Simulation summary

ordered Cs$_{0.75}$K$_{0.25}$SnP (#186)
functional: r²SCAN
G: 18 GPa
Young's modulus: 46 GPa

Sc2NI (P63/mmc)
functional: r²SCAN
G: 64 GPa
Young's modulus: 155 GPa